Computed values

We ran r2SCAN meta-GGA on Zr2WSi6 (C222) and found that its phonon-limited resistivity at 300 K is 20 μΩ cm. We ran r2SCAN meta-GGA on Ti2WIn (P4/mmm) and found that its resistivity from phonons at 300 K (in the basal plane) is 32.09 μΩ cm, its resistivity from phonons at 300 K (along c) is 35.86 μΩ cm, its electron-phonon coupling constant λ is 0.447 and its electrons' mean free path at 300 K is 5.459 nm. When SbBN2 (P-4m2) is calculated with DFT (PBEsol), the density of states within about 0.2 eV of the Fermi level is 0.589 states/eV per atom and the mean Fermi velocity is 3.906 10⁵ m/s. When Ru2SiGe3 (P3m1) (at the lattice parameters of Sn2SiGe3) is calculated with optPBE-vdW, the calculated band gap is 0.0 eV.